Computed values

crystal & symmetry & case & method & remark & quadrupole coupling eQVzz/h of ²⁷Al [MHz] & field-gradient asymmetry η & net spin on the atom (in its Voronoi cell) [electrons] & net s spin on the atom (in its PAW sphere) [electrons] & net p spin on the atom (in its PAW sphere) [electrons] & net d spin on the atom (in its PAW sphere) [electrons] \\
\hline
alpha-Al$_2$O$_3$ & - & defect pair of a F-for-O substitution and a F-for-O substitution, charge -1, spin 1/2, about C1 symmetry, nucleus: Al with 5 O at 1.89 to 2.07 Å, 2.61 Å from the atom with the most spin & HSE06 & this charge is never the stable one & -8.40 & 0.49 & 0.186 & 0.062 & 0.045 & 0.009 \\
wurtzite AlN & P6$_3$mc & Au-for-Al substitution, charge -1, spin 1/2, about C3v symmetry, nucleus: Al with 4 N at 1.86 to 1.91 Å, 3.11 Å from the atom with the most spin, mean of 3 alike & HSE06 & - & 4.06 & 0.64 & 0.001 & -0.001 & -0.002 & 0.002 \\